Na$_{2}$SiN$_{2}$ in Ibam, orthorhombic was studied in DFT-HSE06, where its calculated direct gap E$_{g}$^dir equals 3.94 eV.

Within r2SCAN, against HSE06's band edges, vanadium on the indium site in bixbyite indium oxide is found to have an ionization energy of the deepest defect level, measured from the nearer band edge of 0.93 eV, a defect emission peak energy of 1.01 eV and a classical barrier for nonradiative carrier capture of 0.39 eV.

F$_{i}$ in CuGa$_{3}$As$_{2}$Te$_{2}$ in P-4m2, tetragonal was studied in a hydrogen-like model (on r2SCAN+rVV10's band mass) (remark: a hydrogen-like estimate), where its energy of the defect's acceptor level (E$_{VBM}$ = 0) equals 0.04 eV and its ionization energy of the deepest defect level, measured from the nearer band edge equals 0.04 eV.

Within DFT-r2SCAN, ThOs$_{4}$B$_{4}$ in P4$_{2}$/n, tetragonal is found to have a V/N of 13 A^3/atom.

Within DFT-r2SCAN, CsHgTe in Immm is found to have a net spin moment of 0.0 μ_B/atom.

the KCu$_{4}$Se$_{2}$ (11-23) surface in R-3m, rhombohedral was studied in DFT-r2SCAN, where its γ$_{surf}$ equals 0.3 J/m^2.

Within the study of adsorption in HSE06 (starting from r2SCAN's structures), the ordered AgIn$_{0.5}$Ga$_{0.5}$O$_{2}$ (0 0 1) surface in P2/m, monoclinic (slab: large) (remark: at this coverage) is found to have a HSE06 adsorption energy of CO of -1.04 eV.

Al$_{7}$RhW$_{12}$O$_{48}$ in P1, triclinic was studied in DFT-r2SCAN, where its bulk modulus equals 42 GPa.